First-principles data

- Si-terminated hexagonal MoSi2(10-11) with one Mo atom 1.7 Å below the surface replaced by Ge, optimized geometry has Ge off its nominal site: RPBE on rescaled rev-vdW-DF2 geometries (remark: the same calculation in rev-vdW-DF2 missed its lab check on pure metals) substitution energy (Ge taken from solid Ge, Mo returned to solid Mo) 1.85 eV, segregation energy (from the like site 4.6 Å deep, negative if this site is favored) -2.72 eV
- one Mo atom replacing one Si atom 3.0 Å under the Si-terminated (111) face of NiSi2, optimized geometry has Mo off its nominal site: rev-vdW-DF2 (remark: this method missed its lab check on pure metals) substitution energy (Mo taken from solid Mo, Si returned to solid Si) 0.97 eV, segregation energy (from the like site 4.6 Å deep, negative if this site is favored) 0.14 eV
- one I atom filling a monovacancy 2.1 Å beneath the Cu(111) surface: r2SCAN+rVV10 on rescaled rev-vdW-DF2 geometries (remark: the same calculation in rev-vdW-DF2 missed its lab check on pure metals; metastable, as a structure with a displaced host atom lies over 1 eV lower) substitution energy (I taken from gaseous HI minus ½ H2, Cu returned to solid Cu) 2.75 eV, segregation energy (from the like site 4.1 Å deep, negative if this site is favored) -0.14 eV
- I-doped Pd(111) (one substitutional I in the topmost layer), optimized geometry has I off its nominal site: RPBE on rescaled rev-vdW-DF2 geometries (remark: the same calculation in rev-vdW-DF2 missed its lab check on pure metals) substitution energy (I taken from gaseous HI minus ½ H2, Pd returned to solid Pd) -0.77 eV, segregation energy (from the like site 4.5 Å deep, negative if this site is favored) -1.60 eV
- Zr in place of one Si atom 1.5 Å below the Si-terminated CoSi2(111) surface: RPBE on rescaled rev-vdW-DF2 geometries (remark: the same calculation in rev-vdW-DF2 missed its lab check on pure metals; the thin clean slab is slightly more stable with its upper planes slid) substitution energy (Zr taken from solid Zr, Si returned to solid Si) 0.50 eV, segregation energy (from the like site 6.1 Å deep, negative if this site is favored) 0.00 eV
- one iodine atom replacing aluminum in the outermost plane of the aluminum-terminated (110) face of gamma-TiAl, (hkl) based on the 4-atom cell: rev-vdW-DF2 (remark: this method missed its lab check on pure metals) substitution energy (I taken from gaseous HI minus ½ H2, Al returned to solid Al) -0.85 eV, segregation energy (from the like site 5.5 Å deep, negative if this site is favored) -3.01 eV
- F in place of one Ru atom 4.6 Å below the Ru(10-10) surface: RPBE on rescaled rev-vdW-DF2 geometries (remark: the same calculation in rev-vdW-DF2 missed its lab check on pure metals) substitution energy (F taken from gaseous HF minus ½ H2, Ru returned to solid Ru) 4.64 eV
- substitutional I at a top-layer Si site of the Si-terminated IrSi(011) surface, axis convention b < a < c: rev-vdW-DF2 (remark: this method missed its lab check on pure metals) substitution energy (I taken from gaseous HI minus ½ H2, Si returned to solid Si) -0.01 eV